rhombohedral Mg2TiGeO6 [R3], v_Mg^0 (site 1 of 2), 40-atom cell / LDA / average displacement of first-nearest-neighbor atoms away from the defect site 0.097 Å / maximum displacement of a host atom from its unrelaxed position 0.147 Å
Ti4Nb3Al9 [P4/mmm], neutral Ti-on-Al antisite (next to 8 Al and 4 Ti), 32-atom cell / r2SCAN / average displacement of first-nearest-neighbor atoms away from the defect site 0.023 Å / maximum displacement of a host atom from its unrelaxed position 0.104 Å
hexagonal Ni2Al5 [P63/mmc], v_Al^0 (next to 6 Al and 6 Ni), 28-atom cell / r2SCAN / average displacement of first-nearest-neighbor atoms away from the defect site -0.058 Å / maximum displacement of a host atom from its unrelaxed position 0.174 Å
monoclinic GaAl2AsSb2 [Pm], Al_Ga^0 (next to 3 As and 1 Sb), 24-atom cell / PBE / average displacement of first-nearest-neighbor atoms away from the defect site -0.010 Å / maximum displacement of a host atom from its unrelaxed position 0.013 Å
cubic AlAs, As_Al^0, 32-atom cell / PBE / average displacement of first-nearest-neighbor atoms away from the defect site 0.141 Å / maximum displacement of a host atom from its unrelaxed position 0.141 Å
HfRu2IrO8 [Pmmm], neutral O vacancy (next to 2 Hf and 1 Ir), 24-atom cell / PBE / average displacement of first-nearest-neighbor atoms away from the defect site -0.102 Å / maximum displacement of a host atom from its unrelaxed position 0.303 Å
monoclinic ordered Sn0.1875Ge0.125Si0.6875 [Cm], Sn_Ge^0 (next to 1 Si and 3 Sn), 48-atom cell / PBE / average displacement of first-nearest-neighbor atoms away from the defect site 0.146 Å / maximum displacement of a host atom from its unrelaxed position 0.159 Å
tetragonal SnSSe [I41md], v_S^0, 24-atom cell / PBEsol / average displacement of first-nearest-neighbor atoms away from the defect site 0.103 Å / maximum displacement of a host atom from its unrelaxed position 0.490 Å
orthorhombic GaAs [Cmc21], v_Ga^0, under +1% of biaxial strain in the (10-10) plane, 32-atom cell / PBEsol / average displacement of first-nearest-neighbor atoms away from the defect site -0.273 Å / maximum displacement of a host atom from its unrelaxed position 0.296 Å
Ir4In5Ga3 [P-43m], neutral Ga-on-In antisite (site 3 of 3), 48-atom cell / r2SCAN / average displacement of first-nearest-neighbor atoms away from the defect site -0.143 Å / maximum displacement of a host atom from its unrelaxed position 0.143 Å
trigonal Sc6In2GaN9 [P-31m], v_N^0 (site 2 of 3), 36-atom cell / PBE / average displacement of first-nearest-neighbor atoms away from the defect site 0.104 Å / maximum displacement of a host atom from its unrelaxed position 0.110 Å
orthorhombic Ga2AlAs2Sb [Imm2], v_Sb^0, 30-atom cell / PBEsol / average displacement of first-nearest-neighbor atoms away from the defect site -0.507 Å / maximum displacement of a host atom from its unrelaxed position 0.618 Å